Q: What does HSE06 give for a Mn_Si center in sinoite (disilicon dinitride oxide) (charge -2, spin 5/2, about C1 symmetry, nucleus: O with 1 Si at 1.56 Å and 1 Mn at 1.92 Å, 1.92 Å from the atom with the most spin)?
A: The ¹⁷O A_iso is -5.61 MHz, the anisotropic ¹⁷O hyperfine coupling constant b (A∥ = a + 2b) is -0.66 MHz, the e²qQ/h for ¹⁷O is -2.18 MHz, the quadrupolar asymmetry parameter η_Q is 0.29, the local spin population from Voronoi analysis is 0.094 electrons and the s contribution to the site's PAW-sphere spin magnetisation is 0.003 electrons.

Q: What does r2SCAN+rVV10//rev-vdW-DF2 give for the cleavage of adsorbed NiCl2 to adsorbed NiCl plus adsorbed Cl on Ni-terminated δ-Ni2Si(100) (b < a < c) precovered to 22.9 Ni per nm² (surface cell area 1.05 nm²) (remark: the same calculation in rev-vdW-DF2 missed its lab check on clean surfaces' barriers; a bond is so stretched that an adsorbate may be little more than its pieces; may include the slab's own magnetism; an adsorbed state may be short-lived; it may split as it lands; no saddle was found on the path)?
A: The peak energy of the proposed reaction pathway with respect to the adsorbed reactant is 0.00 eV.

Q: What does LAK on r2SCAN geometries give for an O atom (bonded to 2 In and 1 Ga; 3.61 Å from the defect) at an O vacancy holding one H (charge +1; as H on metal; the missing O was bonded to 3 In; nearest metals In at 1.9 Å, In at 2.1 Å, In at 2.3 Å, In at 3.1 Å and Ga at 3.3 Å) in amorphous 2:1:1 indium-gallium-zinc oxide (remark: such values missed their lab check; a learned potential made the glass)?
A: The ¹⁷O quadrupole coupling C_Q (eQV_zz/h) is 5.12 MHz.

Q: What does ωB97M-V/SMD//B3LYP-D4 give for Si–Si bond oxidation by H2O2 in the presence of HF in water (SiH(OH)2-SiH3 cluster model of Si) (stepwise oxidation mechanism, with 3 additional explicit waters, etchant as a preformed complex at 1 M) (remark: this method missed its lab check; in ωB97M-V/SMD it lies below a neighboring minimum, so is no barrier from that side)?
A: The Gibbs free energy of the first transition state (Si-O bond formation and H transfer) relative to the separated reactants at 25 °C is 54.9 kJ mol⁻¹.